Calculated properties

1. Ta2W4Mo (Cm, monoclinic): r2SCAN shortest interatomic distance 2.747 angstrom
2. LiSO3F (C2/m), sheet, 1 layer: SevenNet-0 (machine-learned potential) (remark: doubtful: it includes the strain energy of another functional's geometry) formation energy -1.8 eV/atom
3. ordered In0.5Ga0.5Se (C2/m, monoclinic): MACE-MPA-0+D3(BJ) (machine-learned potential) compression modulus 33 GPa
4. MgZn2Te3(110) surface (Cmc21, orthorhombic), 12.8 Å film: HISS (remark: doubtful: it includes the strain energy of another functional's geometry) E_surf 0.3 J m-2
5. ordered Hf0.375Zr0.5Ti0.125N (R-3m, rhombohedral), B_{N} (next to 3 Hf and 3 Zr), 1 in 16: HSE06 DOS within ~0.4 eV of EF 0.275 states/eV per atom
6. rock-salt TiN (Fm-3m), Cr substituting for Ti, 1 in 16: r2SCAN substitution energy E_sub 2.5 eV
7. RhAgF6 (R-3), Li substituting for Ag, 1 in 4: r2SCAN lattice parameter a 5.035 angstrom, cell parameter along the c axis 14.32 angstrom, average distance from the impurity site to the 6 nearest atoms 2.098 angstrom, lattice volume change on a per-atom basis -1.637 %
8. KHg2AlS4 (I222), (001) surface, 12.7 Å film: LDA ionization energy 6.2 eV
9. WTi2VC4 (R-3m, rhombohedral), Fe_{W}, 1 in 4: PBEsol DOS within ~0.4 eV of EF 0.379 states/eV per atom
10. CaIr2RhAl4 (R-3m): PBEsol lowest ω_opt(Γ) (< 0 if imaginary) 88.09 cm^-1
11. hcp Fe, Sc_{Fe}, 1 in 36: PET-OMat-S (machine-learned potential) (remark: doubtful: it relaxed to a cell whose proportions differ from the given one's by over 8%) substitution energy E_sub 0.9 eV
12. Ag2SO3 (P21/c, monoclinic), Sb_{S}, 1 in 8: r2SCAN net spin magnetic moment per cell 1 μ_B, largest on-site spin moment 0.170 μ_B
13. Ca3MgIn (Cmcm, orthorhombic): PBEsol elastic Debye temperature θD 269.3 K
14. MnCo2Al (Fm-3m), Ga substituting for Mn, 1 in 8: MACE-MPA-0 (machine-learned potential) substitution energy E_sub -0.1 eV
15. Sr2PdGa10 (I4/mmm, tetragonal), Ba_{Sr}, 1 in 4: HSE06 substitution energy E_sub -0.2 eV
16. Sc6NiGa2 (P-62m, hexagonal), neutral V_{Sc} (13-fold site), 27-atom cell: PBEsol (remark: doubtful) net spin magnetic moment per cell 1.414 μ_B
17. Ti9NbZn2 (P4/mmm, tetragonal): r2SCAN lattice parameter a 4.025 angstrom, cell parameter along the c axis 12.28 angstrom
18. WRh3(10-11) surface (P63/mmc, hexagonal), 6.4 Å film: HSE06 DOS within ~0.2 eV of EF 0.832 states/eV per atom
19. MnNi3(100) surface (I4/mmm, tetragonal), 8.8 Å film: GAM E_vac − EF 4.3 eV
20. Ag4SnSe5(001) surface (I4/m, tetragonal), 5.5 Å film: PBEsol E_vac − EF 5.4 eV
21. ScCoCuIn(110) surface (F-43m, cubic), 8.8 Å film: HSE06 DOS within ~0.2 eV of EF 0.456 states/eV per atom, spin polarization near the Fermi level -1.84 %, largest on-site spin moment 1.844 μ_B
22. SrTeO4 (C2/c): N12 (remark: doubtful) hole conductivity effective mass (directional harmonic mean) 2.714 m0
23. ordered TaW0.5Mo0.5Se4 (P1, triclinic), neutral W_{Se} (site 5 of 8), 24-atom cell: LDA DOS within ~0.4 eV of EF 0.353 states/eV per atom
24. B2 NiMn: PBEsol DOS within ~0.4 eV of EF 0.803 states/eV per atom, spin polarization near the Fermi level -40.84 %, largest on-site spin moment 3.425 μ_B
25. Ti2TaFe (P4/mmm, tetragonal), neutral C_{i}, 32-atom cell: HSE12s DOS within ~0.4 eV of EF 0.486 states/eV per atom
26. Sc3Pd2Cu (P-3m1, trigonal): PBEsol lowest ω_opt(Γ) (< 0 if imaginary) 61.49 cm^-1
27. InTaO4 (C2/m, monoclinic): N12 (remark: doubtful: it includes the strain energy of another functional's geometry) formation energy -2.3 eV/atom
28. Rb2CoNi2S4 (Fmmm), neutral S interstitial, 36-atom cell, from the pure elements: r2SCAN energy of formation 0.7 eV
29. BaPt2Sb2 (C2/m, monoclinic), neutral V_{Pt} (next to 1 Pt and 4 Sb), 40-atom cell, from the pure elements: HSE06 (remark: doubtful: it includes the strain energy of another functional's geometry) energy of formation 0.8 eV
30. La2PdAl6(10-10) surface (P-3m1, trigonal), 15.7 Å film: PET-OMAD-S (machine-learned potential) E_surf 0.9 J m-2
31. SrRh2O6(11-20) surface (P-31m, trigonal), 10.4 Å film: HSE06 (remark: doubtful: the cells may be in different spin or electronic states, so their differences needn't come from the stated change) ionization energy 6.4 eV
32. BaFeS2O8 (P-3): HISS calculated gap between the highest occupied and lowest unoccupied levels 5.584 eV, largest on-site spin moment 3.649 μ_B